Calculated properties

Sr2IrZn (R3m, rhombohedral) / HSE06 hybrid DFT / density of states N(E) averaged over approximately EF ± 0.4 eV: 0.499 states/eV per atom
TiAg2Al (P4/mmm, tetragonal), (110) surface plane, 4.2 Å thin film / r2SCAN+rVV10 / WF: 4.34 eV
NiCo (P2/m, monoclinic) / r2SCAN meta-GGA / volume: 10.6 Å³/atom
CrIrNi, (010)-oriented film, ~8 Å thick, indexed on the ordered crystal's axes, outermost Cr replaced by Mn / MS1 (remark: doubtful) / density of states N(E) averaged over approximately EF ± 0.2 eV: 0.813 states/eV per atom / spin polarisation in the vicinity of the Fermi level: -3.16 % / maximum spin magnetic moment on a single atom: 3.426 μB
Sc5Co4Pd (P4/mmm) / GGA-PBEsol / volume: 15.1 Å³/atom
Cd3Zn2Te4Se (Cm, monoclinic) / r2SCAN+D3(BJ)-ATM / volume: 30.6 Å³/atom
Cr3Rh7 (C2/m, monoclinic) / GGA-PBEsol (remark: not the ground state) / density of states N(E) averaged over approximately EF ± 0.2 eV: 1.044 states/eV per atom / spin polarisation in the vicinity of the Fermi level: 25.83 % / Hill-averaged shear modulus GH: 162.6 GPa / VRH Young's modulus: 402.9 GPa / maximum spin magnetic moment on a single atom: 1.831 μB / Poisson's ratio from the Hill-averaged bulk and shear moduli: 0.239
Ca2MgNi2 (C2/m), Zn substituting for Mg, 1 in 7 / GGA-PBEsol / a: 6.909 Å / b: 8.705 Å / unit cell dimension c: 4.148 Å / average bond length at the dopant site (4 nearest neighbors): 2.483 Å / per-atom volume change ΔV/V0: -1.373 %
LiCuIn2S4 (I-4, tetragonal), neutral indium on the copper site (In_Cu), 40-atom cell, chemical potentials of the pure elements / r2SCAN meta-GGA / energy of formation: 1.65 eV
In3Se4 (R-3m, rhombohedral), substitutional nickel impurity at the indium site (Ni_In) (3-fold site), 1 in every 12 substituted / HSE06 hybrid DFT (remark: doubtful) / net spin magnetic moment per cell: 1.403 μB
1T-tantalum disulphide, substitutional chromium impurity at the tantalum site (Cr_Ta), 1 in every 9 substituted / GGA-PBEsol / density of states N(E) averaged over approximately EF ± 0.4 eV: 0.432 states/eV per atom / spin polarisation in the vicinity of the Fermi level: -3.53 % / net spin magnetic moment per cell: 2.325 μB / maximum spin magnetic moment on a single atom: 2.757 μB
PdNiP (P4/nmm, tetragonal), (100) surface plane, 3.6 Å thin film / HSE06 hybrid DFT / theoretical electronic band gap: 0.00 eV
Ta5Ni8 (R-3m, rhombohedral), (10-11) surface plane, 8.1 Å thin film / vdW-DF3-opt2 (remark: doubtful: it includes the strain energy of another functional's geometry) / E_surf: 2.80 J/m²
AgIn5, (110) film, about 9 Å thick / HSE06 hybrid DFT (remark: doubtful) / density of states N(E) averaged over approximately EF ± 0.2 eV: 0.376 states/eV per atom
VCo8 (I4/mmm, tetragonal), neutral missing cobalt atom (Va_Co) (next to 11 Co and 1 V), simulation box of 27 atoms / r2SCAN meta-GGA (remark: doubtful) / density of states N(E) averaged over approximately EF ± 0.4 eV: 0.784 states/eV per atom / spin polarisation in the vicinity of the Fermi level: -59.04 % / net spin magnetic moment per cell: 33.45 μB / maximum spin magnetic moment on a single atom: 1.833 μB
Ca2CuF8 (C2/m, monoclinic) / r2SCAN+SOC / net spin moment: 0.09 Bohr magnetons per atom
InAlBi2 (I-42d, tetragonal) / r2SCAN meta-GGA / a: 6.580 Å / unit cell dimension c: 13.02 Å
Ag2Al2S3O (C2, monoclinic) / MACE-MPA-0 (machine-learned potential) (remark: doubtful: the cell is unstable against strain in DFT) / Hill-averaged shear modulus GH: 13.71 GPa / VRH Young's modulus: 37.40 GPa / Poisson's ratio from the Hill-averaged bulk and shear moduli: 0.364 / longitudinal sound velocity vl (polycrystalline): 4.125 km s⁻¹ / polycrystalline transverse sound velocity: 1.908 km s⁻¹ / θD from elastic constants: 231.8 K
La2Ag3InAl4 (P-4m2, tetragonal), neutral missing silver atom (V_Ag) (5-fold site), 30-atom cell, chemical potentials of the pure elements / r2SCAN meta-GGA / energy of formation: 0.81 eV
Ni8SnAs2 (P-1, triclinic), (001) surface plane, 18.0 Å thin film / r2SCAN meta-GGA / average nearest-neighbor distance: 2.331 Å / film thickness measured between the outermost atomic centers: 16.31 Å / separation of the closest pair of atoms: 2.266 Å
WSTe (Pmma, orthorhombic) / HSE06+D3 / volume: 21.5 Å³/atom
KCrSeTe (R3m, rhombohedral), (11-20) surface plane, 7.9 Å thin film / r2SCAN+rVV10 / ionisation energy: 3.96 eV
Sn5SSe4 (I4/mmm, tetragonal), (110) surface plane, 11.8 Å thin film / MS1 / E_vac − E_CBM: 3.44 eV
RhCo2Ni3Al6 (Amm2, orthorhombic), neutral rhodium on the cobalt site (Rh_Co) (site 1 of 2), simulation box of 24 atoms / r2SCAN meta-GGA / density of states N(E) averaged over approximately EF ± 0.4 eV: 0.443 states/eV per atom